Formula	Symmetry	System	Method	Remark	Result	experiment
GaInSb2	#31	-	HSE06	-	calculated lowest direct band-gap energy E_dir 0.388 eV	Ga0.5In0.5Sb (alloy, F-43m): band gap = 0.43 eV
HgB2C8N8	#164	nanosheet, 1-layer	mTASK	-	electron affinity χ 4.16 eV	-
Ni4PdCo(11-20) surface	#156	thickness t = 3.8 Å	AM05	doubtful: it includes the strain energy of another functional's geometry	γ_surf 2.77 J/m2	-
MgSc2Ir	P4/mmm	(110) surface, 17.6 Å film	PBEsol	-	γ_surf 1.18 J/m2	-
In5TiSc4(110) surface	#123	thickness t = 6.6 Å	HISS	doubtful: it includes the strain energy of another functional's geometry	γ_surf 1.16 J/m2	-
ZrSrSbAsO8	#8	-	SevenNet-l3i5+D3(BJ) (machine-learned potential)	doubtful: the cell and its end members may not have kept one structure	energy relative to the composition-weighted average of SrZrAs2O8 and SrZrSb2O8 in their C2/m forms 62.34 meV atom⁻¹	-
Ir4LaCaAs4	#123	-	PBEsol	-	density of states within about 0.4 eV of the Fermi energy 0.494 states/eV per atom	-
monoclinic Nb6C5	C2/m	Hf substituting for Nb (site 1 of 2), 1 in 18	PBEsol	-	substitutional energy -0.72 eV	-
SrAu2Al2	P4/nmm	(100) surface, 6.7 Å film	r²SCAN	-	γ_surf 0.97 J/m2	-
SnCdEu(10-10) surface	#186	thickness t = 8.5 Å	MACE-MPA-0 (machine-learned potential)	-	γ_surf 0.83 J/m2	-
AlIn3N3P(11-20) surface	#156	thickness t = 3.5 Å	HSE12	doubtful: this k-mesh is coarse for a metal	electron affinity χ 3.31 eV	-
NiSi	Pmmn	Au substituting for Si, 1 in 16	OFR2	-	density of states within about 0.4 eV of the Fermi energy 0.228 states/eV per atom	-
Al6Cu2AgNi(010) surface	#8	thickness t = 6.2 Å	PBEsol	-	calculated band gap Eg 0.00 eV	-
Al6InN7	#44	-	PBEsol	-	heat of formation -1.22 eV atom⁻¹	-
V9Se8	#1	-	PBEsol	-	heat of formation -0.73 eV atom⁻¹	-
Sn3NiPd2La3	#157	Al_Sn, 1-in-9 replacement	HSE06	-	density of states within about 0.4 eV of the Fermi energy 0.275 states/eV per atom	-